Simulation summary

With harmonic transition-state theory on RPBE//rev-vdW-DF2, we obtain for SiF3I* dissociation to SiF3* and I* on NiSi(010) with mixed Ni/Si termination (indexed with b < a < c) (remark: the reactant is unbound in this method, so this means little) a log10 kf(200 °C) in s⁻¹ of 7.9, a log10 kf(300 °C) in s⁻¹ of 8.6 and a log10 kf(400 °C) in s⁻¹ of 9.2.
With harmonic transition-state theory on RPBE//rev-vdW-DF2, we obtain for the reaction CH3NH* → CH3* + NH* on Si-terminated NbSi2(10-12) (remark: the surface itself rearranges) a log10 kf(200 °C) in s⁻¹ of -9.4, a log10 kf(300 °C) in s⁻¹ of -5.3, a log10 kf(400 °C) in s⁻¹ of -2.4 and a log10(k_rev/s⁻¹) at 300 °C, per site at unit coverages of -10.9.
With harmonic transition-state theory on RPBE//rev-vdW-DF2, we obtain for the reaction Ni(tmeda)(C2H4)Cl* → Ni(tmeda)Cl* + C2H4* on Al/Ni-terminated NiAl(110) (tmeda: tetramethylethylenediamine) (remark: a bond is so stretched that an adsorbate may be little more than its pieces; only an estimate, as no saddle converged) a log10 kf(200 °C) in s⁻¹ of 13.0, a log10 kf(300 °C) in s⁻¹ of 13.1 and a log10 kf(400 °C) in s⁻¹ of 13.1.
Calculations on scission of surface-bound CHCHCC into surface-bound C2H2 and C2 on Mo(321) with harmonic transition-state theory on RPBE//rev-vdW-DF2 yield a log10 kf(200 °C) in s⁻¹ of 3.5, a log10 kf(300 °C) in s⁻¹ of 5.2, a log10 kf(400 °C) in s⁻¹ of 6.3 and a log10(k_rev/s⁻¹) at 300 °C, per site at unit coverages of -0.9.